First-principles data

Sn4TaTi in I4/mcm, zirconium replacing tantalum, 1 out of 4 / r2SCAN+SOC / substitution energy E_sub -0.6 eV
Nb4WMo3 in P4/mmm, Ta substituting for Mo (site 1 of 2), 1 in 12 / r2SCAN+rVV10 / substitution energy E_sub 0.3 eV
Ca4CoNi3O4 in Fmmm / DFT-r2SCAN / net magnetic moment μ 0.1 Bohr magnetons per atom
ZnAl in P4/nmm, neutral Al-on-Zn antisite, 32-atom cell / DFT-r2SCAN / mean outward relaxation of the nearest neighbours around the defect 0.012 angstrom / largest displacement magnitude among host-lattice atoms 0.026 angstrom
Ag5Pt in P4/mmm / DFT-r2SCAN / cell parameter a 2.856 angstrom / length of lattice vector c 12.38 angstrom
Cu4La3S4Te4Y in P1 / DFT-r2SCAN / polycrystalline shear wave velocity 2.320 km/s / Debye temperature from elastic constants 269.7 K
Ga2In2PSb3 in Cm, neutral missing indium atom (site 3 of 4), cell size N_atoms = 48 / DFT-HSE06 / theoretical HOMO-LUMO energy gap ΔEHL 0.000 eV
BaPtAl2 in Cmcm, (001) surface, 11.0 Å film / rMS-RPBEl (remark: doubtful: it includes the strain energy of another functional's geometry) / specific surface energy 0.9 J/m²
CrNb3 in Fm-3m, (110) facet, t_film = 9.0 Å / DFT-r2SCAN / average nearest-neighbor distance 2.618 angstrom / film thickness t from the outermost nuclear positions 6.849 angstrom / separation of the closest pair of atoms 2.521 angstrom
HgTe6Zn5 in R3, neutral zinc antisite on the tellurium site (site 2 of 4), relative to the pure elements, supercell of 24 atoms / MACE-MPA-0 (machine-learned potential) / E_f 2.8 eV
KAgOsCl6 in P312, Se substituting for Cl, 1 in 18 / r2SCAN+rVV10 / total magnetic moment per cell 5 μ_B / largest single-site spin moment (m_max) 1.461 μ_B
HfTiPd in Pnma / DFT-r2SCAN / formation energy per atom -0.4 eV atom⁻¹